First-principles data

We ran r2SCAN on USc2Mg3N6 in C2/m, #12 and found that its heat of formation is -1.57 eV atom⁻¹. When Y2LiSi2 in P4/mbm, #127 is calculated with r2SCAN, the heat of formation is -0.71 eV atom⁻¹. We ran r2SCAN on Zr2UNa2S6 in C2/m, #12 and found that its heat of formation is -1.77 eV atom⁻¹. We ran r2SCAN+rVV10 on GaLiNa2Sb2 in Ibam, #72 and found that its heat of formation is -0.53 eV atom⁻¹. When VLiNa4I8 in Cmmm, #65 is calculated with r2SCAN+U+rVV10, the heat of formation is -1.17 eV atom⁻¹. We ran r2SCAN on filled skutterudite Os4NdSb12 and found that its heat of formation is -0.22 eV atom⁻¹. When AlIn3Zn4Ba2 in P-4m2, #115 is calculated with r2SCAN, the heat of formation is -0.35 eV atom⁻¹. We ran r2SCAN on FeRh3 in P63/mmc and found that its heat of formation is -0.10 eV atom⁻¹. We ran r2SCAN+rVV10 on Pu3PaNa3Se8 in R-3m, #166 and found that its heat of formation is -1.73 eV atom⁻¹. When Sr2SBr2 in P-3m1 is calculated with r2SCAN+rVV10, the heat of formation is -2.40 eV atom⁻¹. When GaPt2CaGe in P4/nmm, #129 is calculated with r2SCAN, the heat of formation is -0.90 eV atom⁻¹. When PdSrGe in P213, #198 is calculated with r2SCAN, the heat of formation is -0.79 eV atom⁻¹.